Calculated properties

rhombohedral GeZnTe2 (space group R-3m) by DFT-LDA => bulk modulus B_0 63 GPa
tetragonal CrNbN2 (space group P4/mmm) by MACE-MPA-0 (machine-learned potential) => bulk modulus B_0 227 GPa
Cs2BiPb3 (space group R-3m) by SevenNet-l3i5 (machine-learned potential) => bulk modulus B_0 24 GPa
tetragonal CaTl2Si2 (space group P4mm) by PET-OMat-S (machine-learned potential) => bulk modulus B_0 37 GPa
Hf4In2BO (space group P-3m1) by PET-OMat-S (machine-learned potential) => bulk modulus B_0 107 GPa
CoZnO2 (space group P3m1) by PET-OMat-S (machine-learned potential) (remark: not the ground state) => bulk modulus B_0 132 GPa
L12 Pt3Sn (space group Pm-3m) by DFT (PBEsol) => bulk modulus B_0 231 GPa
orthorhombic Ru3Cu (space group Pmm2) by PET-OMAD-S (machine-learned potential) => bulk modulus B_0 277 GPa